Relaxed structures from a DFT study of Co on W's site beside an adatom of H in free-standing monolayer 2H-WSe2

They can include metastable forms and reference structures, such as a clean host or a free molecule. Learned potentials proposed many of the starting structures, and made any amorphous part.

A slab (CoHSe72W35, charge -1, net moment 3 μB), relaxed in HSE06:
109
Lattice="19.7233 0 0 -9.8616 17.0809 0 0 0 19" pbc="T T F"
Se 3.329 1.921 7.184
Se 6.601 1.901 7.223
Se 9.878 1.897 7.247
Se 0.005 1.97 7.194
Se -1.651 4.783 7.215
Se 1.656 4.788 7.201
Se 4.946 4.766 7.224
Se 8.232 4.752 7.24
Se -3.292 7.594 7.248
Se 0 7.608 7.235
Se 3.291 7.608 7.234
Se 6.582 7.605 7.247
Se -4.931 10.432 7.247
Se -1.642 10.438 7.241
Se 1.642 10.444 7.25
Se -6.545 13.26 7.216
Se -3.271 13.276 7.235
Se 0.005 13.28 7.25
Se -8.148 16.098 7.19
Se -4.884 16.12 7.201
Se -1.626 16.126 7.234
Se 16.447 1.836 7.321
Se 13.159 1.882 7.278
Se 11.514 4.741 7.256
Se 14.795 4.728 7.261
Se 9.863 7.601 7.256
Se 13.147 7.591 7.253
Se 4.923 10.441 7.265
Se 11.492 10.449 7.262
Se 8.21 10.455 7.278
Se 3.284 13.283 7.289
Se 6.54 13.284 7.294
Se 9.814 13.325 7.32
Se 1.642 16.124 7.265
Se 4.912 16.102 7.293
Se 8.316 16.19 7.626
Co 0.48 0.27 8.731
W 3.357 0.022 8.841
W 1.698 2.894 8.841
W 9.855 -0.001 8.911
W 11.507 2.844 8.92
W 14.793 2.845 8.939
W -1.633 2.924 8.889
W 4.949 2.857 8.87
W 8.229 2.851 8.897
W -3.281 5.699 8.91
W 0.002 5.706 8.885
W 3.291 5.71 8.884
W 6.583 5.701 8.897
W 9.867 5.697 8.91
W 13.154 5.695 8.916
W -4.931 8.54 8.911
W -1.644 8.545 8.903
W 1.644 8.544 8.902
W 4.926 8.535 8.911
W 8.217 8.544 8.921
W 11.509 8.544 8.916
W -6.566 11.389 8.91
W -3.283 11.384 8.903
W -0.006 11.383 8.911
W 3.272 11.373 8.931
W 6.546 11.374 8.948
W 9.86 11.389 8.939
W -8.147 14.207 8.889
W -4.917 14.229 8.885
W -1.639 14.232 8.902
W 1.624 14.227 8.931
W -3.27 17.075 8.884
W 3.262 17.063 8.948
W 8.108 14.139 9.031
W 4.903 14.218 8.98
W 6.436 17.031 9.031
Se 0.013 1.844 10.423
Se -8.253 16.169 10.425
Se 3.306 1.908 10.518
Se 6.575 1.9 10.542
Se 1.653 4.742 10.54
Se 4.933 4.744 10.542
Se -4.926 16.14 10.54
Se 9.854 1.9 10.571
Se 13.139 1.902 10.595
Se 16.469 1.927 10.589
Se 8.218 4.744 10.561
Se 11.506 4.748 10.574
Se -1.623 4.776 10.575
Se 14.799 4.755 10.581
Se -3.284 7.596 10.569
Se 0.003 7.59 10.557
Se 3.281 7.582 10.564
Se 6.573 7.583 10.571
Se 9.865 7.591 10.574
Se 13.152 7.593 10.576
Se -4.925 10.439 10.569
Se -1.649 10.435 10.57
Se 1.624 10.423 10.579
Se 4.904 10.404 10.593
Se 8.217 10.428 10.594
Se 11.517 10.439 10.581
Se -6.537 13.287 10.574
Se -3.286 13.287 10.557
Se -0.022 13.275 10.579
Se 3.239 13.257 10.606
Se 9.904 13.299 10.59
Se -1.654 16.131 10.564
Se 1.601 16.126 10.593
Se 6.491 13.202 10.676
Se 4.816 16.101 10.677
Se 8.122 16.077 10.736
H 7.239 15.567 11.816

A slab (CoHSe72W35, charge -1, net moment 3 μB), relaxed in HSE06:
109
Lattice="19.7233 0 0 -9.8616 17.0809 0 0 0 19" pbc="T T F"
Se 16.392 1.923 7.639
Se 6.557 1.882 7.737
Se 9.84 1.899 7.698
Se 13.118 1.903 7.673
Se -0.007 1.972 7.661
Se 4.924 4.722 7.722
Se 8.204 4.742 7.711
Se -1.659 4.792 7.653
Se 1.651 4.782 7.671
Se 11.487 4.755 7.69
Se 14.773 4.768 7.673
Se -3.293 7.611 7.682
Se 0 7.608 7.687
Se 3.293 7.593 7.702
Se 6.575 7.591 7.709
Se 9.857 7.604 7.711
Se 13.137 7.609 7.698
Se -4.925 10.444 7.717
Se -1.642 10.445 7.699
Se 1.644 10.438 7.692
Se 4.932 10.432 7.702
Se 8.234 10.455 7.722
Se 11.51 10.461 7.737
Se -3.285 13.284 7.746
Se -0.005 13.28 7.699
Se 3.273 13.276 7.687
Se 6.546 13.26 7.671
Se -1.646 16.124 7.717
Se 1.623 16.127 7.682
Se 4.882 16.121 7.653
Se 8.15 16.1 7.66
Se 3.269 1.822 7.793
Se -6.54 13.29 7.761
Se 9.918 13.339 7.793
Se -4.917 16.099 7.76
Se -8.328 16.196 8.133
Co 19.205 0.298 9.21
W 16.356 0.023 9.298
W 11.49 2.853 9.346
W 14.769 2.86 9.321
W 18.019 2.903 9.298
W -3.295 5.715 9.334
W -0.004 5.708 9.339
W 13.136 5.703 9.346
W 4.916 14.23 9.339
W 3.265 17.077 9.334
W 9.867 -0.001 9.361
W 4.925 2.841 9.402
W 8.212 2.844 9.375
W 1.632 2.932 9.353
W 3.279 5.7 9.367
W 6.566 5.695 9.373
W 9.853 5.698 9.363
W -4.928 8.536 9.361
W -1.646 8.545 9.352
W 1.644 8.546 9.355
W 4.93 8.541 9.366
W 8.212 8.547 9.373
W 11.504 8.546 9.375
W -6.545 11.373 9.406
W -3.27 11.371 9.383
W 0.007 11.383 9.361
W 3.282 11.384 9.355
W 6.565 11.391 9.367
W 9.864 11.395 9.402
W -4.898 14.215 9.445
W -1.621 14.227 9.383
W 1.639 14.233 9.352
W 8.139 14.202 9.353
W -3.26 17.062 9.406
W -8.095 14.14 9.513
W -6.43 17.02 9.513
Se -0.025 1.883 10.897
Se 8.218 16.162 10.897
Se 9.868 1.901 11.022
Se 13.142 1.902 10.992
Se 16.407 1.914 10.973
Se 8.216 4.749 11.029
Se 11.503 4.746 11.012
Se 14.785 4.748 10.992
Se -1.661 4.753 10.993
Se 1.621 4.785 11.036
Se 4.922 4.755 11.04
Se -3.283 7.584 11.014
Se -0.005 7.593 11.009
Se 3.282 7.599 11.024
Se 6.569 7.594 11.032
Se 9.857 7.591 11.029
Se 13.15 7.584 11.022
Se -4.9 10.4 11.046
Se -1.622 10.422 11.03
Se 1.648 10.436 11.022
Se 4.922 10.439 11.024
Se 8.204 10.441 11.04
Se 0.025 13.274 11.03
Se 3.283 13.288 11.009
Se 6.529 13.285 11.035
Se -1.595 16.124 11.046
Se 1.652 16.132 11.014
Se 4.914 16.142 10.993
H -9.156 16.676 11.002
Se 3.246 1.921 11.057
Se 6.584 1.902 11.053
Se 11.506 10.427 11.053
Se -6.471 13.182 11.15
Se -3.229 13.251 11.062
Se 9.82 13.309 11.057
Se -4.789 16.094 11.15
Se -7.903 15.95 11.361

A slab (CoHSe72W35, charge -1, net moment 5 μB), relaxed in HSE06:
109
Lattice="19.7233 0 0 -9.8616 17.0809 0 0 0 19" pbc="T T F"
Se 3.307 1.908 7.214
Se 6.591 1.898 7.24
Se -0.021 2.027 7.188
Se -1.662 4.798 7.243
Se 1.652 4.787 7.23
Se 4.94 4.758 7.24
Se 3.29 7.608 7.247
Se -6.538 13.242 7.244
Se -8.115 16.048 7.186
Se -4.889 16.118 7.23
Se -1.628 16.125 7.248
Se 9.872 1.898 7.26
Se 13.156 1.889 7.287
Se 16.445 1.862 7.325
Se 8.226 4.749 7.254
Se 11.51 4.742 7.269
Se 14.791 4.737 7.275
Se -3.292 7.602 7.263
Se -0.001 7.612 7.251
Se 6.579 7.6 7.26
Se 9.862 7.596 7.269
Se 13.148 7.591 7.269
Se -4.924 10.429 7.263
Se -1.64 10.44 7.257
Se 1.644 10.445 7.261
Se 4.926 10.439 7.272
Se 8.214 10.448 7.287
Se 11.499 10.44 7.275
Se -3.269 13.274 7.251
Se 0.006 13.281 7.261
Se 3.286 13.284 7.292
Se 6.548 13.279 7.29
Se 9.836 13.31 7.324
Se 1.642 16.127 7.273
Se 4.911 16.111 7.289
Se 8.276 16.166 7.548
Co 0.302 0.17 8.775
W 3.341 0.011 8.872
W 9.856 -0.001 8.922
W 8.223 2.848 8.911
W 11.503 2.845 8.932
W -1.633 2.931 8.912
W 1.681 2.886 8.872
W 4.938 2.851 8.89
W 14.789 2.853 8.949
W -3.292 5.714 8.929
W -0.003 5.718 8.906
W 3.292 5.713 8.901
W 6.578 5.696 8.911
W 9.862 5.694 8.924
W 13.149 5.695 8.932
W -4.93 8.541 8.929
W -1.643 8.549 8.921
W 1.645 8.547 8.916
W 4.927 8.536 8.922
W 8.215 8.539 8.932
W 11.507 8.54 8.932
W -6.559 11.372 8.929
W -3.279 11.383 8.921
W -0.001 11.386 8.924
W 3.277 11.376 8.937
W 9.866 11.381 8.949
W -8.142 14.201 8.913
W -4.911 14.219 8.907
W -1.637 14.231 8.917
W 1.629 14.231 8.937
W -3.268 17.075 8.902
W 6.551 11.376 8.952
W 8.127 14.128 9.019
W 4.913 14.224 8.974
W 3.266 17.066 8.952
W 6.436 17.053 9.019
Se -0.001 1.935 10.515
Se 3.292 1.9 10.54
Se -8.185 16.113 10.516
Se 6.571 1.898 10.56
Se 9.851 1.899 10.583
Se 13.138 1.902 10.603
Se 16.461 1.932 10.598
Se 4.929 4.741 10.56
Se 8.214 4.742 10.576
Se 11.501 4.746 10.589
Se -1.637 4.791 10.591
Se 1.653 4.753 10.556
Se 14.792 4.757 10.598
Se -3.284 7.604 10.59
Se 0.005 7.599 10.578
Se 3.283 7.587 10.578
Se 6.57 7.582 10.583
Se 9.861 7.587 10.589
Se 13.15 7.592 10.592
Se -4.918 10.434 10.59
Se -1.642 10.439 10.586
Se 1.632 10.43 10.59
Se 4.909 10.409 10.6
Se 8.216 10.426 10.603
Se 11.516 10.431 10.598
Se -6.531 13.267 10.59
Se -3.278 13.285 10.578
Se -0.013 13.279 10.59
Se 3.251 13.264 10.607
Se 9.904 13.288 10.599
Se -4.918 16.136 10.556
Se -1.65 16.13 10.578
Se 1.608 16.127 10.6
Se 6.502 13.212 10.671
Se 4.831 16.105 10.672
Se 8.135 16.084 10.691
H 7.293 15.597 11.814

A slab (CoHSe72W35, charge -1, net moment 1 μB), relaxed in HSE06:
109
Lattice="19.7233 0 0 -9.8616 17.0809 0 0 0 19" pbc="T T F"
Se -0.033 1.918 7.235
Se 3.292 1.901 7.199
Se 6.587 1.895 7.224
Se -1.665 4.75 7.234
Se 1.64 4.776 7.202
Se 4.93 4.756 7.229
Se 8.217 4.751 7.246
Se -0.004 7.595 7.248
Se 3.288 7.604 7.245
Se -1.633 10.433 7.248
Se -6.539 13.248 7.223
Se -3.259 13.266 7.236
Se -8.108 16.064 7.169
Se -4.859 16.104 7.191
Se -1.614 16.122 7.238
Se 9.865 1.897 7.253
Se 13.133 1.89 7.287
Se 16.376 1.873 7.296
Se 11.499 4.746 7.26
Se 14.779 4.743 7.275
Se -3.292 7.589 7.252
Se 6.573 7.604 7.254
Se 9.854 7.601 7.262
Se 13.141 7.595 7.259
Se -4.924 10.426 7.25
Se 1.654 10.446 7.258
Se 11.491 10.447 7.266
Se 4.935 10.454 7.277
Se 8.208 10.455 7.285
Se 0.021 13.28 7.256
Se 3.311 13.301 7.301
Se 6.583 13.32 7.322
Se 9.816 13.314 7.311
Se 1.658 16.127 7.269
Se 4.964 16.142 7.331
Se 8.437 16.282 7.698
Co 0.561 0.222 8.704
W 1.632 2.888 8.846
W -6.498 17.041 8.834
W 4.932 2.843 8.87
W 8.211 2.846 8.9
W 11.485 2.853 8.927
W 17.968 2.879 8.912
W -3.282 5.704 8.92
W 0.002 5.685 8.894
W 3.276 5.694 8.891
W 6.567 5.696 8.902
W 9.853 5.697 8.916
W 13.133 5.704 8.923
W -4.93 8.538 8.916
W -1.648 8.539 8.91
W 1.643 8.542 8.91
W 4.926 8.539 8.919
W 8.21 8.542 8.927
W 11.502 8.546 8.921
W -6.56 11.38 8.913
W -3.277 11.378 8.907
W 0.004 11.382 8.917
W 3.283 11.384 8.938
W 9.86 11.39 8.946
W -8.165 14.173 8.891
W -4.902 14.225 8.884
W -1.631 14.227 8.905
W 1.638 14.235 8.937
W -3.266 17.071 8.885
W 0.001 17.078 8.915
W 14.762 2.856 8.952
W 6.562 11.389 8.958
W 4.935 14.24 8.992
W 3.265 17.07 8.956
W 16.344 0.071 9.059
W 8.174 14.18 9.052
Se -0.024 1.766 10.386
Se -8.223 16.142 10.424
Se 3.269 1.879 10.496
Se 6.558 1.893 10.545
Se 4.917 4.728 10.545
Se -4.91 16.125 10.545
Se 9.837 1.899 10.575
Se 13.108 1.908 10.604
Se 1.637 4.723 10.553
Se 8.203 4.741 10.565
Se -1.634 4.752 10.581
Se 11.489 4.754 10.584
Se 14.778 4.776 10.587
Se -3.285 7.595 10.58
Se -0.001 7.579 10.561
Se 3.278 7.576 10.567
Se 6.564 7.579 10.577
Se 9.857 7.591 10.581
Se 13.145 7.6 10.582
Se -4.919 10.435 10.574
Se -1.641 10.432 10.574
Se 1.634 10.425 10.585
Se 4.914 10.416 10.599
Se 8.218 10.426 10.603
Se 11.519 10.436 10.586
Se -6.528 13.28 10.568
Se -3.277 13.281 10.56
Se -0.009 13.276 10.582
Se 3.262 13.274 10.611
Se 9.916 13.282 10.614
Se -1.647 16.127 10.565
Se 1.612 16.129 10.601
Se 16.391 1.98 10.655
Se 6.529 13.232 10.678
Se 4.853 16.138 10.671
Se 8.152 16.133 10.767
H 7.256 15.61 11.831

A slab (CoHSe72W35, charge -2), relaxed in r2SCAN+rVV10:
109
Lattice="19.7951 0 0 -9.8975 17.143 0 0 0 19" pbc="T T F"
Se 3.297 1.902 7.18
Se 6.607 1.896 7.209
Se 9.904 1.898 7.238
Se -0.033 1.989 7.185
Se -1.667 4.795 7.203
Se 1.651 4.821 7.173
Se 4.946 4.772 7.209
Se 8.249 4.761 7.231
Se 11.547 4.756 7.247
Se -3.304 7.625 7.237
Se -0.002 7.641 7.228
Se 3.303 7.645 7.225
Se 6.597 7.627 7.238
Se 9.893 7.621 7.247
Se 13.195 7.617 7.246
Se -4.945 10.468 7.237
Se -1.64 10.481 7.233
Se 1.662 10.494 7.241
Se -6.577 13.3 7.203
Se -3.28 13.319 7.228
Se 0.023 13.333 7.241
Se -8.191 16.118 7.185
Se -4.896 16.161 7.173
Se -1.624 16.18 7.225
Se 13.193 1.89 7.274
Se 16.457 1.868 7.283
Se 14.842 4.754 7.26
Se 4.957 10.498 7.258
Se 8.234 10.479 7.274
Se 11.539 10.475 7.26
Se 9.847 13.317 7.283
Se 3.334 13.353 7.29
Se 6.631 13.377 7.316
Se 1.673 16.185 7.258
Se 5.003 16.195 7.315
Se 8.541 16.359 7.727
Co 0.604 0.348 8.682
W 1.632 2.932 8.818
W -6.541 17.088 8.818
W 8.241 2.849 8.887
W 4.942 2.852 8.852
W 11.534 2.855 8.916
W 14.832 2.857 8.939
W 18.04 2.93 8.888
W -3.285 5.731 8.905
W 0.004 5.724 8.874
W 3.29 5.728 8.872
W 6.589 5.711 8.887
W 9.893 5.711 8.904
W 13.19 5.717 8.912
W -4.946 8.572 8.906
W -1.652 8.581 8.897
W 1.652 8.584 8.894
W 4.945 8.575 8.905
W 8.241 8.56 8.916
W 11.547 8.563 8.912
W -6.576 11.431 8.906
W -3.291 11.42 8.897
W 0.005 11.431 8.905
W 3.3 11.426 8.926
W 6.583 11.432 8.946
W 9.891 11.414 8.939
W 11.559 14.156 8.888
W -4.937 14.283 8.874
W -1.637 14.28 8.894
W 1.649 14.286 8.926
W -3.29 17.127 8.872
W 0.002 17.137 8.904
W 3.295 17.126 8.946
W 16.429 0.05 9.047
W 8.258 14.201 9.047
W 4.967 14.295 8.982
Se -0.023 1.829 10.37
Se -8.324 16.207 10.37
Se 3.268 1.885 10.475
Se 6.574 1.897 10.53
Se 4.93 4.743 10.53
Se 1.645 4.759 10.538
Se 0.003 7.62 10.548
Se -3.296 13.334 10.548
Se -4.952 16.187 10.538
Se 9.876 1.901 10.566
Se 13.17 1.91 10.595
Se 16.477 1.976 10.634
Se -1.631 4.791 10.573
Se 8.232 4.752 10.553
Se 11.537 4.763 10.573
Se 14.844 4.787 10.576
Se -3.293 7.628 10.57
Se 3.292 7.612 10.555
Se 6.585 7.6 10.566
Se 9.895 7.609 10.573
Se 13.2 7.62 10.573
Se 8.24 10.448 10.595
Se -4.937 10.475 10.57
Se -1.646 10.477 10.566
Se 1.642 10.47 10.575
Se 4.935 10.456 10.591
Se 11.568 10.46 10.576
Se -6.563 13.333 10.573
Se -0.008 13.329 10.575
Se 3.284 13.324 10.601
Se 9.951 13.28 10.634
Se -1.659 16.186 10.555
Se 1.627 16.187 10.591
Se 6.573 13.282 10.667
Se 4.893 16.193 10.667
Se 8.231 16.18 10.756
H 7.333 15.661 11.827

A slab (CoHSe72W35, charge -2), relaxed in r2SCAN+rVV10:
109
Lattice="19.7951 0 0 -9.8975 17.143 0 0 0 19" pbc="T T F"
Se 16.492 1.906 7.637
Se -1.653 4.82 7.629
Se 4.896 16.164 7.628
Se 6.595 1.888 7.733
Se 9.886 1.899 7.69
Se 13.184 1.899 7.661
Se 0.026 1.983 7.659
Se 4.949 4.749 7.718
Se 1.665 4.787 7.664
Se 8.243 4.757 7.701
Se 11.542 4.765 7.682
Se 14.845 4.775 7.661
Se -3.304 7.646 7.676
Se 0.003 7.638 7.682
Se 3.304 7.622 7.692
Se 6.6 7.617 7.701
Se 9.899 7.625 7.701
Se 13.195 7.631 7.691
Se -4.956 10.501 7.712
Se -1.66 10.494 7.693
Se 1.643 10.48 7.685
Se 4.948 10.47 7.692
Se 8.259 10.481 7.718
Se 11.56 10.486 7.733
Se -0.021 13.333 7.693
Se 3.284 13.321 7.681
Se 6.585 13.307 7.664
Se -3.334 13.353 7.749
Se 8.194 16.129 7.659
Se -1.674 16.184 7.712
Se 1.623 16.181 7.676
Se 3.329 1.853 7.757
Se 9.958 13.332 7.756
Se -6.628 13.381 7.783
Se -5.005 16.191 7.782
Se -8.546 16.362 8.222
Co 19.185 0.353 9.164
W -1.645 2.937 9.28
W 11.549 2.853 9.338
W 14.847 2.856 9.306
W -3.294 5.732 9.325
W -0.005 5.724 9.331
W 13.202 5.714 9.339
W -1.652 8.583 9.346
W 3.292 11.421 9.35
W 1.638 14.281 9.346
W 4.938 14.286 9.331
W 3.286 17.129 9.325
W 6.531 17.098 9.279
W 1.75 2.931 9.358
W 4.959 2.855 9.402
W 8.257 2.856 9.37
W 3.284 5.729 9.363
W 6.602 5.717 9.367
W 9.899 5.713 9.356
W -4.946 8.576 9.357
W 1.652 8.581 9.35
W 4.946 8.573 9.36
W 8.247 8.566 9.367
W 11.553 8.563 9.371
W -6.577 11.431 9.406
W -3.296 11.424 9.381
W -0.002 11.43 9.357
W 6.578 11.434 9.363
W 9.905 11.42 9.402
W 8.236 14.161 9.358
W -4.96 14.293 9.449
W -1.644 14.285 9.381
W -3.291 17.123 9.406
W -0.003 17.137 9.356
W 3.373 0.034 9.529
W 11.552 14.205 9.528
Se 0.01 1.866 10.852
Se 16.514 1.894 10.937
Se 8.286 16.201 10.851
Se 9.918 1.902 11.018
Se 13.214 1.9 10.983
Se 14.859 4.749 10.983
Se -1.653 4.768 10.995
Se 1.63 4.797 11.036
Se 4.95 4.787 11.035
Se 8.256 4.764 11.027
Se 11.56 4.754 11.005
Se -3.293 7.614 11.008
Se -0.003 7.621 11.002
Se 3.293 7.629 11.024
Se 6.594 7.621 11.028
Se 9.899 7.61 11.027
Se 13.208 7.602 11.018
Se -4.929 10.452 11.047
Se -1.638 10.469 11.028
Se 1.648 10.477 11.019
Se 4.937 10.476 11.024
Se 8.227 10.462 11.035
Se 0.012 13.327 11.028
Se 3.296 13.334 11.002
Se 6.559 13.332 11.035
Se -1.619 16.186 11.046
Se 1.657 16.187 11.007
Se 4.941 16.189 10.995
H -9.272 16.782 10.992
Se 6.626 1.91 11.053
Se 3.317 1.971 11.1
Se 11.556 10.448 11.053
Se -6.553 13.264 11.142
Se -3.274 13.318 11.059
Se 9.849 13.284 11.101
Se -4.866 16.185 11.142
Se -8.021 16.059 11.372

A slab (CoHSe72W35, charge -2, net moment 2 μB), relaxed in r2SCAN+rVV10:
109
Lattice="19.7951 0 0 -9.8975 17.143 0 0 0 19" pbc="T T F"
Se 3.317 1.917 7.188
Se 6.613 1.9 7.221
Se 9.914 1.896 7.246
Se 0.008 2.024 7.168
Se -1.657 4.82 7.201
Se 1.665 4.839 7.181
Se 4.958 4.778 7.216
Se 8.259 4.759 7.238
Se -3.305 7.63 7.245
Se 6.603 7.626 7.244
Se -0.002 7.654 7.229
Se 3.305 7.65 7.227
Se -4.955 10.473 7.248
Se -1.652 10.487 7.239
Se 1.649 10.494 7.245
Se -6.593 13.313 7.218
Se -3.297 13.328 7.24
Se 0.005 13.335 7.248
Se -8.237 16.146 7.222
Se -4.928 16.174 7.197
Se -1.641 16.183 7.235
Se 16.525 1.828 7.321
Se 13.219 1.882 7.278
Se 11.561 4.748 7.256
Se 14.858 4.737 7.26
Se 9.901 7.616 7.254
Se 13.2 7.609 7.253
Se 4.946 10.487 7.259
Se 8.235 10.474 7.279
Se 11.538 10.472 7.269
Se 3.309 13.336 7.289
Se 6.599 13.347 7.308
Se 9.846 13.316 7.298
Se 1.657 16.181 7.266
Se 4.955 16.158 7.29
Se 8.44 16.28 7.684
Co 0.529 0.402 8.727
W 1.677 2.953 8.831
W -6.56 17.132 8.843
W 11.554 2.844 8.922
W 14.862 2.846 8.94
W 4.953 2.863 8.865
W 8.254 2.85 8.896
W -1.634 2.962 8.883
W -3.287 5.727 8.909
W 0.005 5.744 8.879
W 3.301 5.743 8.879
W 6.6 5.712 8.894
W 9.903 5.706 8.911
W 13.21 5.705 8.918
W -4.948 8.573 8.914
W -1.651 8.587 8.903
W 1.65 8.587 8.899
W 4.945 8.573 8.909
W 8.246 8.557 8.922
W 11.553 8.557 8.92
W -6.586 11.436 8.917
W -3.301 11.425 8.907
W -0.007 11.432 8.912
W 3.289 11.417 8.93
W 6.569 11.416 8.949
W 9.889 11.41 8.947
W 11.553 14.18 8.904
W -4.955 14.287 8.89
W -1.649 14.284 8.905
W 1.635 14.277 8.932
W -3.301 17.131 8.886
W -0.007 17.137 8.913
W 3.291 17.118 8.95
W 8.216 14.169 9.043
W 4.936 14.275 8.983
W 6.493 17.072 9.032
Se 0.024 1.899 10.429
Se -8.357 16.226 10.394
Se 3.29 1.91 10.503
Se 6.584 1.902 10.542
Se 1.66 4.788 10.545
Se 4.941 4.756 10.541
Se 9.889 1.9 10.574
Se 13.2 1.903 10.598
Se 16.552 1.919 10.585
Se -1.625 4.809 10.58
Se 8.243 4.752 10.562
Se 11.552 4.755 10.577
Se 14.864 4.764 10.584
Se -3.293 7.629 10.573
Se 0.003 7.631 10.558
Se 3.294 7.62 10.563
Se 6.59 7.601 10.571
Se 9.901 7.604 10.58
Se 13.206 7.61 10.581
Se 4.925 10.447 10.597
Se 8.237 10.444 10.601
Se -4.945 10.477 10.579
Se -1.656 10.481 10.575
Se 1.632 10.47 10.581
Se 11.564 10.457 10.586
Se -6.579 13.34 10.589
Se -3.309 13.339 10.56
Se -0.021 13.328 10.584
Se 3.264 13.308 10.609
Se 9.938 13.281 10.636
Se -4.971 16.199 10.55
Se -1.669 16.189 10.567
Se 1.616 16.183 10.595
Se 6.543 13.255 10.672
Se 8.202 16.129 10.743
Se 4.858 16.158 10.684
H 7.319 15.62 11.832

A slab (CoHSe72W35, charge -2, net moment 4 μB), relaxed in r2SCAN+rVV10:
109
Lattice="19.7951 0 0 -9.8975 17.143 0 0 0 19" pbc="T T F"
Se 3.294 1.901 7.245
Se -0.022 2.009 7.213
Se 1.649 4.806 7.245
Se -8.167 16.118 7.211
Se -4.91 16.166 7.244
Se 6.606 1.899 7.264
Se 9.906 1.901 7.288
Se 13.204 1.897 7.315
Se 16.49 1.873 7.338
Se -1.665 4.79 7.279
Se 4.948 4.77 7.264
Se 8.252 4.763 7.283
Se 11.552 4.759 7.3
Se 14.847 4.754 7.31
Se -3.303 7.625 7.296
Se -0.004 7.637 7.282
Se 3.3 7.636 7.277
Se 6.6 7.626 7.288
Se 9.898 7.623 7.299
Se 13.197 7.618 7.303
Se -4.945 10.469 7.296
Se -1.645 10.478 7.29
Se 1.653 10.486 7.29
Se 4.95 10.486 7.299
Se 8.246 10.484 7.314
Se 11.542 10.479 7.31
Se -6.582 13.305 7.279
Se -3.284 13.32 7.282
Se 0.011 13.33 7.29
Se 3.311 13.339 7.318
Se 6.6 13.348 7.327
Se 9.868 13.342 7.336
Se -1.634 16.181 7.277
Se 1.659 16.186 7.3
Se 4.963 16.183 7.327
Se 8.335 16.24 7.533
Co 0.272 0.154 8.758
W -1.676 2.909 8.947
W 1.655 2.909 8.891
W 4.944 2.854 8.913
W 8.246 2.852 8.94
W 0.002 5.731 8.937
W 3.294 5.728 8.93
W 6.594 5.713 8.94
W 1.65 8.58 8.948
W -8.219 14.235 8.947
W -4.932 14.279 8.937
W -1.641 14.28 8.948
W -6.55 17.119 8.891
W -3.29 17.13 8.93
W 16.42 -0.002 9.045
W 11.543 2.853 8.964
W 14.845 2.857 8.984
W -3.296 5.731 8.965
W 9.895 5.712 8.956
W 13.196 5.715 8.967
W -4.945 8.573 8.965
W -1.649 8.579 8.956
W 4.945 8.572 8.952
W 8.244 8.568 8.963
W 11.548 8.569 8.967
W -6.581 11.421 8.965
W -3.292 11.424 8.956
W 0.002 11.429 8.957
W 3.295 11.424 8.967
W 6.583 11.425 8.98
W 9.897 11.426 8.983
W 8.212 14.219 9.045
W 1.644 14.283 8.967
W 4.944 14.283 9.002
W -0.001 17.138 8.952
W 3.29 17.13 8.98
Se 0.004 1.882 10.518
Se 3.279 1.892 10.548
Se -8.265 16.204 10.518
Se 6.582 1.9 10.589
Se 9.883 1.902 10.615
Se 13.184 1.906 10.638
Se 4.937 4.748 10.589
Se -1.637 4.785 10.623
Se 1.652 4.762 10.595
Se 8.236 4.754 10.607
Se 11.541 4.76 10.624
Se 14.848 4.773 10.634
Se -3.293 7.628 10.629
Se 0.005 7.622 10.612
Se 3.295 7.613 10.609
Se 6.589 7.606 10.615
Se 9.894 7.613 10.624
Se 13.199 7.619 10.629
Se -4.937 10.476 10.629
Se -1.645 10.478 10.623
Se 1.644 10.471 10.624
Se 4.935 10.458 10.632
Se 8.243 10.463 10.637
Se 11.558 10.47 10.634
Se -6.572 13.332 10.622
Se -3.293 13.334 10.612
Se -0.007 13.33 10.624
Se 3.279 13.321 10.641
Se -4.947 16.191 10.595
Se -1.657 16.188 10.609
Se 1.627 16.187 10.631
Se 16.509 1.939 10.652
Se 6.56 13.284 10.684
Se 9.934 13.325 10.653
Se 4.887 16.18 10.686
Se 8.205 16.164 10.772
H 7.251 15.612 11.789
